Simulation summary

When Pb2AuSbS4 (Pmmm) (at 1.5 GPa) is calculated with PBE, the density of states within about 0.2 eV of the Fermi level is 0.159 states/eV per atom.
We ran PBE on rock-salt TiC (Fm-3m) and found that its density of states within about 0.2 eV of the Fermi level is 0.150 states/eV per atom and its mean Fermi velocity is 5.683 10⁵ m/s.
When ordered In₀.₅Ga₀.₅Bi (R3m) (keeping the InGaSb₂ lattice) is calculated with PBEsol, the density of states within about 0.2 eV of the Fermi level is 0.087 states/eV per atom.
We ran LDA on Ag2 Co1 Cu1 (Pmm2) (pressure: 12 GPa) and found that its density of states within about 0.2 eV of the Fermi level is 0.888 states/eV per atom, its spin polarisation near the Fermi level is -67.81 % and its largest spin moment on one atom is 1.580 μB.
When Hf1 N3 V1 Zr1 (P3m1) (+4.5% shear deformation between [11-20] and [0001]) is calculated with LDA (remark: doubtful), the density of states within about 0.2 eV of the Fermi level is 0.502 states/eV per atom.
We ran PBE+SOC on α-Sn (Fd-3m) and found that its density of states within about 0.2 eV of the Fermi level is 0.085 states/eV per atom.
We ran MS2 on S6 Sn1 Sr1 Ti2 (P4/mmm) (pressure: 6 GPa) and found that its density of states within about 0.2 eV of the Fermi level is 0.211 states/eV per atom.
When Bi1 Hf1 K1 La1 O6 (F-43m) is calculated with PBE, the density of states within about 0.2 eV of the Fermi level is 0.219 states/eV per atom.
We ran PBE on In (Pm-3m) and found that its density of states within about 0.2 eV of the Fermi level is 0.567 states/eV per atom.
When Mn1 S2 (Pnnm) (under biaxial strain of +4.5% in the (001) plane) is calculated with r²SCAN (remark: doubtful), the density of states within about 0.2 eV of the Fermi level is 0.476 states/eV per atom.
When B1 ZrN is calculated with RPBE, the density of states within about 0.2 eV of the Fermi level is 0.343 states/eV per atom and the mean Fermi velocity is 9.959 10⁵ m/s.
We ran PBE on Al3 Ni1 (R-3m) (+1.5% biaxial strain parallel to (0001), zero out-of-plane strain) and found that its density of states within about 0.2 eV of the Fermi level is 0.322 states/eV per atom.
When Hf2Zr2N3 (R3m) is calculated with PBEsol, the density of states within about 0.2 eV of the Fermi level is 0.639 states/eV per atom.
When Co1 Ni2 Si6 (I4/mmm) (+2.25% shear deformation between [001] and [100]) is calculated with RPBE, the density of states within about 0.2 eV of the Fermi level is 0.172 states/eV per atom.
We ran PBEsol on Ag1 Ga1 O2 (R3m) (remark: doubtful) and found that its density of states within about 0.2 eV of the Fermi level is 0.189 states/eV per atom.
When Co1 Ni1 Ru1 Si6 (P3m1) (+2.25% shear deformation between [0001] and [1-100]) is calculated with PBEsol, the density of states within about 0.2 eV of the Fermi level is 0.363 states/eV per atom, the energy relative to the unstrained cell is 1.210 meV/atom and the shear stress is 1.365 GPa.
We ran LAK on Ge1 Pt4 V1 (P-6m2) (under biaxial strain of +2.4% in the (0001) plane) (remark: doubtful: the average over energy may be far from the value at the Fermi level itself, and can even change the other way) and found that its density of states within about 0.2 eV of the Fermi level is 0.788 states/eV per atom.
We ran r²SCAN+rVV10 on B20 NiSi (P213) and found that its density of states within about 0.2 eV of the Fermi level is 0.322 states/eV per atom.
We ran PBEsol+SOC on BaNi2P2 (I4/mmm) (+1% biaxial strain in the (001) plane) and found that its density of states within about 0.2 eV of the Fermi level is 0.730 states/eV per atom.
When Ta2Ag (P-3m1) is calculated with rSCAN, the density of states within about 0.2 eV of the Fermi level is 0.686 states/eV per atom and the mean Fermi velocity is 5.352 10⁵ m/s.
We ran MS2 on eta-Cu₂In (P6₃/mmc) (pressure: 6 GPa) and found that its density of states within about 0.2 eV of the Fermi level is 0.170 states/eV per atom.
When Ag3 Cu3 Sn2 (Amm2) (under biaxial strain of +1.6% in the (001) plane) is calculated with PBEsol, the density of states within about 0.2 eV of the Fermi level is 0.273 states/eV per atom and the mean in-plane stress, positive in tension is 1.790 GPa.
When MoCo2 (Fd-3m) is calculated with LAK, the density of states within about 0.2 eV of the Fermi level is 0.650 states/eV per atom, the spin polarisation near the Fermi level is -29.10 % and the largest spin moment on one atom is 1.914 μB.
We ran rVV10 on Cr1 Nb1 S4 (P-6m2) (remark: doubtful) and found that its density of states within about 0.2 eV of the Fermi level is 0.498 states/eV per atom, its shear modulus (Hill average) is 26.03 GPa, its Young's modulus (Hill average) is 67.19 GPa, its elastic constant C11 is 173.2 GPa, its elastic constant C12 is 57.62 GPa and its elastic constant C13 is 12.18 GPa.
We ran SCAN on Au5 Na1 (P6/mmm) and found that its density of states within about 0.2 eV of the Fermi level is 0.189 states/eV per atom.
When Mn3 Si1 (Fm-3m) is calculated with PBEsol (remark: doubtful), the density of states within about 0.2 eV of the Fermi level is 0.931 states/eV per atom, the mean Fermi velocity is 1.799 10⁵ m/s, the spin polarisation near the Fermi level is 75.87 % and the largest spin moment on one atom is 2.240 μB. Experiment gives it an ordered moment of 1.7 μB (DO3, for Mn, B site, neutron diffraction).
We ran PBE+D3(BJ) on Ag1 Cu1 F2 (P4/mmm) (remark: doubtful) and found that its density of states within about 0.2 eV of the Fermi level is 0.416 states/eV per atom.
When Au3 Cu1 Sn4 (P2/m) is calculated with LDA, the density of states within about 0.2 eV of the Fermi level is 0.332 states/eV per atom.
When Cl2 Nb1 P2 W1 (P-6m2) is calculated with r²SCAN+rVV10 (remark: doubtful: the k-mesh, or the interpolation on it, may be too coarse), the density of states within about 0.2 eV of the Fermi level is 0.499 states/eV per atom.
When Mo1 Pd3 Si3 W2 (I4mm) (keeping the W₂MoGe₃Si₃ lattice) is calculated with r²SCAN, the density of states within about 0.2 eV of the Fermi level is 0.856 states/eV per atom.
We ran PBE on Fe1 Mn1 O6 Y2 (P4/mmm) (keeping the La₂MnFeO₆ lattice) and found that its density of states within about 0.2 eV of the Fermi level is 0.325 states/eV per atom, its spin polarisation near the Fermi level is -45.70 % and its largest spin moment on one atom is 3.291 μB.
When InSb3Te6 (R3m) is calculated with PBE+D3 (remark: doubtful), the density of states within about 0.2 eV of the Fermi level is 0.083 states/eV per atom.